{"compound": "amorphous In-Zn oxide (In:Zn = 1:3)", "system": "O atom (bonded to 2 In and 2 Zn at 1.98 to 2.37 Å), defect-free, quenched sample 6", "method": "LAK on r2SCAN geometries", "remark": "such values missed their lab check; a learned potential made the glass", "C_Q(¹⁷O) [MHz]": -2.29}
{"compound": "Zn2SiO4 (amorphous)", "system": "reaction Si-O + H2 → Si-H + H-O of one molecule with one Si-O bond, for one 1.68 Å bond taken as typical, with O (coordinated to 1 Si and 3 Zn, at 87°, 108° and 108° to the bond) displaced from the attacked Si (4-fold coordinated by O)", "method": "transition-state theory on r2SCAN+rVV10", "remark": "not checked against measurements; a learned potential made the glass; other bonds change too; the search is unsure in glasses with a metal; reducing the cations instead may be far more favourable; the highest of 2 saddles; no tunnelling or back reaction", "log10(k/s⁻¹) at 400 °C, with the molecule already next to the bond": -5.6, "reaction rate per bond at 400 °C in equilibrium with a gas reservoir at 1 bar (log10 of the value in s⁻¹)": -12.5, "log10(k/s⁻¹) at 900 °C, with the molecule already next to the bond": 2.0, "reaction rate per bond at 900 °C in equilibrium with a gas reservoir at 1 bar (log10 of the value in s⁻¹)": -4.5}